Calculations on rhodium on the molybdenum site in molybdenum mononitride (#62) with RPBE on r2SCAN geometries (remark: not checked against measurements; the perfect host can distort, which makes this less sure) yield a Rh impurity formation energy, referenced to bulk Rh and bulk Mo of 2.24 eV.
Calculations on an extra Ni atom in amorphous As2Se3 (charge -1, Fermi level at mid-gap, mean over cells' lowest sites) with HSE06 on r2SCAN geometries (remark: not checked against measurements; a learned potential made the glass; the guest binds to a flaw of the glass in some cells) yield a solution energy relative to an isolated Ni atom of -3.41 eV.
With PBEsol on r2SCAN geometries, we obtain for silicon on the nitrogen site in tantalum nitride (#189) (element-rich limits at μ_i = μ_i(pure element) or where a vacancy formation energy reaches zero, other compounds neglected) (remark: not checked against measurements; may not be converged with the cell's size) a solution energy of Si under Ta-rich conditions, relative to bulk Si of 3.76 eV and a solution energy of Si under N-rich conditions, relative to bulk Si of 6.45 eV.
With RPBE on r2SCAN geometries, we obtain for Au on B's site in TaB2 (P6/mmm) (remark: not checked against measurements) an Au impurity formation energy, referenced to bulk Au and bulk B of 4.11 eV.
Calculations on an extra Ti atom in amorphous SiOₓ with x = 1.5 (charge state q = +1, electron chemical potential at midgap, average over the cells' most stable sites) with PBEsol on r2SCAN geometries (remark: not checked against measurements; the glass is a bond-switching model; charge or spin leaves the guest in some cells; the glass settled further in some cells) yield a solution energy relative to bulk Ti of 2.08 eV and a solution energy relative to an isolated Ti atom of -3.75 eV.
With PBEsol on r2SCAN geometries, we obtain for an extra iron atom in CH2-bridged organosilicate glass (SiCOH) with a CH2 bridge fraction of 0.25 (charge state q = +1, electron chemical potential at midgap, average over the cells' most stable sites) (remark: not checked against measurements; the glass is a bond-switching model) a solution energy relative to bulk Fe of 4.10 eV and a solution energy relative to an isolated Fe atom of -1.56 eV.
Calculations on K on Al's site in NiAl (Pm-3m) (rich limits set by the pure elements or spontaneous vacancies, ignoring other compounds) with r2SCAN (remark: not checked against measurements) yield a solution energy of K under Ni-rich conditions, relative to bulk K of 5.06 eV and a solution energy of K under Al-rich conditions, relative to bulk K of 6.12 eV.
Calculations on vanadium on the aluminum site in copper dialuminide (#140) (element-rich limits at μ_i = μ_i(pure element) or where a vacancy formation energy reaches zero, other compounds neglected) with PBEsol on r2SCAN geometries (remark: not checked against measurements) yield a solution energy of V under Cu-rich conditions, relative to bulk V of 0.54 eV and a solution energy of V under Al-rich conditions, relative to bulk V of 0.80 eV.
Calculations on tantalum on the ruthenium site in Al3Ru2 (#139) (element-rich limits at μ_i = μ_i(pure element) or where a vacancy formation energy reaches zero, other compounds neglected) with RPBE on r2SCAN geometries (remark: not checked against measurements) yield a solution energy of Ta under Ru-rich conditions, relative to bulk Ta of 1.70 eV and a solution energy of Ta under Al-rich conditions, relative to bulk Ta of 0.02 eV.
Calculations on magnesium interstitial in amorphous La2Si2O7 (net charge 0, mean of per-cell minimum-energy sites) with DD-PBE0 on r2SCAN geometries (remark: not checked against measurements; a learned potential made the glass; the glass settled further in some cells) yield a solution energy relative to an isolated Mg atom of -1.85 eV.
Calculations on gallium on the silicon site in nickel disilicide (#225) with PBEsol on r2SCAN geometries (remark: not checked against measurements) yield a Ga impurity formation energy, referenced to bulk Ga and bulk Si of -0.15 eV.
With PBEsol on r2SCAN geometries, we obtain for an extra Ni atom in porous organosilicate glass (SiCOH) with two methyl groups to three Si (charge -1, Fermi level at mid-gap, mean over cells' lowest sites) (remark: not checked against measurements; the glass is a bond-switching model; an electronic state is unsure) a solution energy relative to bulk Ni of 5.42 eV and a solution energy relative to an isolated Ni atom of -0.04 eV.
Calculations on niobium on the titanium site in dititanium nitride (#136) with r2SCAN (remark: not checked against measurements) yield a Nb impurity formation energy, referenced to bulk Nb and bulk Ti of 0.71 eV.
With RPBE on r2SCAN geometries, we obtain for gallium on the nitrogen site in diniobium nitride (#162) (lowest of the nonequivalent sites, elemental-reference or zero-vacancy-energy bounds for the rich limits, equilibrium with other compounds disregarded) (remark: not checked against measurements) a solution energy of Ga under Nb-rich conditions, relative to bulk Ga of 2.90 eV and a solution energy of Ga under N-rich conditions, relative to bulk Ga of 5.34 eV.
Calculations on Cr interstitial in hydrogenated amorphous silicon nitride (a-SiN:H, 20 at.% H) (charge state q = +3, electron chemical potential at midgap, average over the cells' most stable sites) with HSE06 on r2SCAN geometries (remark: not checked against measurements; the glass is a bond-switching model; the glass settled further in some cells; the guest binds to a flaw of the glass in some cells) yield a solution energy relative to an isolated Cr atom of 0.89 eV.
With RPBE on r2SCAN geometries, we obtain for scandium on the titanium site in titanium diboride (#191) (remark: not checked against measurements; may not be converged with the cell's size) a Sc impurity formation energy, referenced to bulk Sc and bulk Ti of 0.63 eV.